Simulation summary

Formula & Space group & System & Method & Remark & Result & experiment \\
\hline
Mo2CoNi & I4/mmm & Mo_Co×, 32-atom cell & DFT-PBEsol & doubtful & net μ_spin per cell 2.898 μ_B & - \\
ZrTi4 & C2/m & - & DFT-HSE06 & - & density of states within about 0.4 eV of the Fermi energy 1.022 states/eV per atom & - \\
Mo3RuCo2Si3 & P3m1 & - & SOGGA & doubtful: it includes the strain energy of another functional's geometry & heat of formation -0.12 eV atom⁻¹ & - \\
Li2OsCl6 & R-3 & Ni_Li, 1 in 8 & r²SCAN+rVV10 & - & density of states within about 0.4 eV of the Fermi energy 0.289 states/eV per atom; electron spin polarization in an energy window around EF -96.62 %; net μ_spin per cell 9 μ_B & - \\
NaCuZrTe3 & Pnma & (0 0 1) slab, 5.4 Å film & DFT-r2SCAN & - & computed smallest direct gap 0.756 eV & - \\
Cr2CoGe & F-43m & Sn_Ge, 1 in 8 & DFT-r2SCAN & doubtful & density of states within about 0.4 eV of the Fermi energy 0.478 states/eV per atom; electron spin polarization in an energy window around EF 84.63 %; net μ_spin per cell 8.268 μ_B; maximum local spin moment 2.919 μ_B & - \\
La2PdAs2 & P6_3/mmc & La_Pd×, 30-atom cell, from the pure elements & MACE-MPA-0 (machine-learned potential) & - & ΔEf 2.18 eV & - \\
Ba2Co5Ge4 & C2/m & - & DFT-PBEsol & - & a-axis lattice constant 12.19 Å; lattice parameter b 3.979 Å; unit-cell parameter c 9.352 Å; volumetric mass density 7.105 g/cm³; ⟨dNN⟩ 2.452 Å; β angle of the conventional unit cell 117.6 deg & - \\
Ti4MoCo3 & P4/mmm & Hf_Ti (next to 4 Co, 4 Mo and 6 Ti), 1 in 16 & rMS-RPBEl & doubtful: it includes the strain energy of another functional's geometry & ΔE_sub 0.29 eV & - \\
HfTi2Si2 & P4/mbm & (1 0 1) slab, 10.5 Å film & r²SCAN+SOC & - & workfunction 3.71 eV & - \\
Zr5Ge3N & P6_3/mcm & - & r²SCAN+SOC & - & density of states within about 0.4 eV of the Fermi energy 0.431 states/eV per atom & - \\
Y2IrNi & P4/mmm & Ir_Y×, 32-atom cell & DFT (LDA) & - & density of states within about 0.4 eV of the Fermi energy 0.679 states/eV per atom & - \\
SrHfO3 & Cmcm & Ba_Sr (8-fold site), 1 in 8 & DFT-PBEsol & - & computed widest DOS gap near the Fermi level EF 3.959 eV; computed energy of the lowest unoccupied state relative to the highest occupied state 3.959 eV & undoped SrHfO3 (cubic perovskite, Pm-3m): band gap = 6.1 eV \\
WMo3Cu2Al10 & Cmmm & neutral Cu-on-Mo antisite (next to 12 Al), 32-atom cell, from the pure elements & r²SCAN+SOC & doubtful: it includes the strain energy of another functional's geometry & ΔEf 1.72 eV & - \\
LaSb2 & P4/nmm & - & DFT-PBEsol & - & a-axis lattice constant 4.520 Å; unit-cell parameter c 8.586 Å; volumetric mass density 7.240 g/cm³; ⟨dNN⟩ 3.202 Å; shortest interatomic contact 3.196 Å & - \\
HfTiMoNi & - & (110) film, about 9 Å thick, with Fe for the outermost Ni & DFT-PBEsol & - & net spin moment 0.19 μB per atom & - \\
Pt5S4Se3Te3 & P1 & - & rMS-RPBEl & - & density of states within about 0.4 eV of the Fermi energy 0.237 states/eV per atom & - \\
RuIrCo3 & - & (010) surface slab, about 7 Å thick (on the ordered crystal's own axes), with Ni for the outermost Co & DFT-HSE06 & - & density of states within about 0.2 eV of the Fermi energy 0.357 states/eV per atom; electron spin polarization in an energy window around EF -23.90 %; maximum local spin moment 2.170 μ_B & - \\
PtGaSi & F-43m & V_Si×, 48-atom cell & DFT-PBEsol & doubtful & density of states within about 0.4 eV of the Fermi energy 0.391 states/eV per atom & - \\
Ba3TaSn2O9 & P4/mmm & N_O (site 4 of 4), 1 in 18 & rMS-RPBEl & - & density of states within about 0.4 eV of the Fermi energy 0.044 states/eV per atom & - \\
Mg3Ag4Al & R-3m & neutral Mg-on-Ag antisite (8-fold site), 32-atom cell, from the pure elements & r²SCAN+D3(BJ)-ATM & - & ΔEf 0.58 eV & - \\
ZrSe2I2 & - & P_Se (site 1 of 2) in a sheet, 1 in 12 & HSEsol & - & ionization potential 5.93 eV & - \\
Cr & Im-3m & - & vdW-DF-C09 & - & density of states within about 0.4 eV of the Fermi energy 0.748 states/eV per atom & - \\
AsP & C2/m & 2D slab, 2 layers & rVV10 & - & ionization potential 5.33 eV & - \\